Simulation summary

monoclinic HfO₂, Ir-for-Hf substitution, net spin 1 μB at charge -2 and 0 μB at charge -3 / DFT-r2SCAN (remark: one charge is never the lowest (negative U); the host also self-traps holes; such barriers missed their lab check, and real ones can be far lower) / Marcus barrier for hole capture in charge state -3: 1.74 eV
diamond cubic Si, defect pair of a Si vacancy and H at an interstitial site, net spin 0 μB at charge +1 and 1 μB at charge 0 / DFT-r2SCAN (remark: the carrier changes its orbital on the way; such barriers missed their lab check, and real ones can be far lower) / Marcus activation energy for electron capture by the defect in charge state +1: 0.73 eV / E_b,p (classical, CC diagram, q = 0 before capture): 0.02 eV / Marcus barrier for hole capture in charge state 0: 0.01 eV